Calculated properties

| compound | space group | case | functional | density of states within about 0.4 eV of the Fermi level [states/eV per atom] |
|---|---|---|---|---|
| Sc4Zn3Al | R-3m, no. 166 | neutral missing Sc atom (14-fold site), cell size N_atoms = 32 | HSE06 | 0.545 |